Simulation summary

r²SCAN run on Cs4IrO4 (C2/m, monoclinic) finished: shear modulus G = 12 GPa, Young's modulus = 32 GPa
r²SCAN run on Sc3AsS2 (Immm, orthorhombic), spin-orbit: if heavy finished: minimum over directions of the phonon-limited resistivity ρ at room temperature (r2SCAN, with SOC correction if any) = 21.55 uOhm cm, resistivity along the most resistive direction divided by that along the least resistive (r²SCAN, any spin-orbit correction included) = 1.08, r2SCAN Ziman electron-phonon resistivity at 77 K, SOC-corrected where applicable = 2.73 uOhm cm, phonon-limited TCR at room temperature (r2SCAN, including any SOC correction) = 0.376 % per K, electron mean free time in the Drude model at room temperature = 7.78 fs, r2SCAN plasma frequency = 5.30 eV